Formula; System; Method; Remark; C_Q (e²qQ/h) of ⁶⁷Zn [MHz]; EFG asymmetry parameter η
glassy InGaZnO4; "Zn atom (neighbours O at 2.03, 2.04, 2.07 and 2.22 Å; H at 1.71 Å; nearest metal Zn at 3.08 Å; 1.71 Å from the defect) at interstitial H (charge -1; as H on metal; nearest metals Zn at 1.7 Å, In at 1.9 Å, Zn at 2.6 Å, Zn at 3.4 Å and Ga at 3.4 Å)"; HSE06 on r²SCAN geometries; "such values missed their lab check; a learned potential made the glass; usually not the lowest form at this charge"; 9.9; 0.56